{"compound": "C interstitial (C_i) near the interface, nitrided SiO2 on 4H-SiC polar faces", "system": "5.6 Å into the amorphous SiO2 from interface 1, the Si face, (0001), of 4H-SiC against nitrided SiO2, bonded to 1 O + 1 Si at charge +2, bonded to 1 O + 2 Si at charge -1", "method": "HISS", "remark": "one site in one model; one charge is only metastable; includes a wider rearrangement of the stack; not converged with the cell's size; the same calculation in HSE06 missed its lab check", "(+2/+1) charge transition level above the VBM of 4H-SiC [eV]": -0.12}